{"formula": "Dy2O3", "sg": "Ia-3", "case": "interstitial W", "xc": "r2SCAN", "remark": "the spin is unsure; a lower state may be missing", "number of unpaired electrons per defect of charge +6": 0.0, "number of unpaired electrons per defect of charge +5": 1, "number of unpaired electrons per defect of charge +4": 2, "number of unpaired electrons per defect of charge +3": 3, "number of unpaired electrons per defect of charge +2": 2, "number of unpaired electrons per defect of charge +1": 1}
{"formula": "cassiterite (stannic oxide)", "case": "La at the Sn position (La_Sn)", "xc": "r2SCAN", "number of unpaired electrons per defect of charge 0": 1, "number of unpaired electrons per defect of charge -1": 0.0}
{"formula": "ferroelectric lithium tantalate", "case": "Ru at the Ta position (Ru_Ta)", "xc": "r2SCAN", "remark": "the spin is unsure", "number of unpaired electrons per defect of charge -3": 0.0, "Ru local moment for q = +2 (PAW sphere) [μB]": 0.68, "Ru local moment for q = +1 (PAW sphere) [μB]": 1.34, "Ru local moment for q = 0 (PAW sphere) [μB]": 2.03, "Ru local moment for q = -1 (PAW sphere) [μB]": 1.51, "Ru local moment for q = -2 (PAW sphere) [μB]": 0.83}
{"formula": "magnesium aluminum oxide spinel", "sg": "Fd-3m", "case": "Cl interstitial defect (Cl_i)", "xc": "r2SCAN", "remark": "the spin is unsure; a lower state may be missing", "number of unpaired electrons per defect of charge +2": 1, "number of unpaired electrons per defect of charge +1": 0.0, "Cl local moment for q = +2 (PAW sphere) [μB]": 0.24}
{"formula": "cuprite copper(I) oxide", "case": "Al at the Cu position (Al_Cu)", "xc": "r2SCAN", "number of unpaired electrons per defect of charge +2": 0.0, "number of unpaired electrons per defect of charge +1": 1, "number of unpaired electrons per defect of charge 0": 0.0, "Al local moment for q = +1 (PAW sphere) [μB]": 0.08}
{"formula": "ZnInGaO4", "sg": "R3m", "case": "Ir on Ga's site", "xc": "r2SCAN", "remark": "the spin is unsure", "number of unpaired electrons per defect of charge +3": 3, "number of unpaired electrons per defect of charge +2": 4, "number of unpaired electrons per defect of charge +1": 3, "number of unpaired electrons per defect of charge 0": 2, "number of unpaired electrons per defect of charge -1": 1, "Ir local moment for q = +3 (PAW sphere) [μB]": 1.39}
{"formula": "hexagonal molybdenum ditelluride", "case": "Re at the Mo position (Re_Mo)", "xc": "r²SCAN+rVV10", "remark": "the spin is unsure", "number of unpaired electrons per defect of charge +1": 0.0, "number of unpaired electrons per defect of charge 0": 1, "Re local moment for q = 0 (PAW sphere) [μB]": 0.56}
{"formula": "InAl7N8", "sg": "Cm", "case": "Y on In's site, an ordered alloy", "xc": "r2SCAN", "number of unpaired electrons per defect of charge +1": 1, "number of unpaired electrons per defect of charge 0": 0.0}
{"formula": "beta-gallium(III) oxide", "sg": "C2/m", "case": "F interstitial defect (F_i)", "xc": "r2SCAN", "remark": "the spin is unsure; a lower state may be missing; the guest may have taken a host atom's site", "number of unpaired electrons per defect of charge +3": 0.0, "number of unpaired electrons per defect of charge +2": 1, "number of unpaired electrons per defect of charge +1": 0.0, "F local moment for q = +2 (PAW sphere) [μB]": 0.01}
{"formula": "magnesia", "case": "Ce at the Mg position (Ce_Mg)", "xc": "r2SCAN", "remark": "the spin is unsure", "number of unpaired electrons per defect of charge +2": 0.0, "number of unpaired electrons per defect of charge +1": 1, "Ce local moment for q = +1 (PAW sphere) [μB]": 0.97}
{"formula": "beta-silicon carbide", "case": "vanadium at the Si position", "xc": "r2SCAN", "number of unpaired electrons per defect of charge +1": 0.0, "number of unpaired electrons per defect of charge 0": 1}
{"formula": "monoclinic tungsten(VI) oxide", "sg": "P2_1/c", "case": "F interstitial defect (F_i)", "xc": "r2SCAN", "remark": "the spin is unsure; a lower state may be missing", "number of unpaired electrons per defect of charge +2": 1, "number of unpaired electrons per defect of charge +1": 0.0, "number of unpaired electrons per defect of charge -1": 0.0, "F local moment for q = +2 (PAW sphere) [μB]": 0.00}
{"formula": "monoclinic Al7BN8", "sg": "Cm", "case": "O interstitial defect (O_i), an ordered alloy", "xc": "r2SCAN", "remark": "the spin is unsure; a lower state may be missing", "number of unpaired electrons per defect of charge -2": 0.0}
{"formula": "cubic Sc2O3", "sg": "Ia-3", "case": "Zr on Sc's site, on the 8a site with 6 O neighbours at a mean 2.12 Å", "xc": "r2SCAN", "remark": "the spin is unsure", "number of unpaired electrons per defect of charge +1": 0.0, "number of unpaired electrons per defect of charge 0": 1, "number of unpaired electrons per defect of charge -1": 0.0}
{"formula": "α-germanium monotelluride", "case": "As interstitial defect (As_i)", "xc": "r²SCAN+rVV10", "remark": "the spin is unsure; a lower state may be missing", "number of unpaired electrons per defect of charge +1": 0.0, "number of unpaired electrons per defect of charge 0": 1, "number of unpaired electrons per defect of charge -1": 0.0, "As local moment for q = 0 (PAW sphere) [μB]": 0.06}
{"formula": "h-boron nitride", "sg": "P6_3/mmc", "case": "Mn at the B position (Mn_B)", "xc": "r²SCAN+rVV10", "number of unpaired electrons per defect of charge +1": 3, "number of unpaired electrons per defect of charge 0": 4, "number of unpaired electrons per defect of charge -1": 5, "number of unpaired electrons per defect of charge -2": 4, "Mn local moment for q = +1 (PAW sphere) [μB]": 2.74, "Mn local moment for q = 0 (PAW sphere) [μB]": 3.48}